{"formula": "IrCuGaAl", "sg": "Cmme", "xc": "DFT (r2SCAN)", "C44 [GPa]": 91.2, "C55 [GPa]": 65.9, "C66 [GPa]": 107}
{"formula": "TlAgBe2F6", "sg": "C2/c", "xc": "r²SCAN shifted to the HSE06 gap", "index of refraction along a at a wavelength of 589 nm": 1.57, "refractive index n along [010] at λ = 589 nm": 1.63, "n (E ∥ c, λ = 589 nm)": 1.65}
{"formula": "Mg2IrPd", "sg": "Fm-3m", "xc": "DFT (r2SCAN)", "ε′(633 nm)": -11, "ε_2 at 633 nm": 16}
{"formula": "MnNiPt3", "sg": "Cmcm", "xc": "DFT (r2SCAN)", "cell volume per atom [A^3/atom]": 14.1}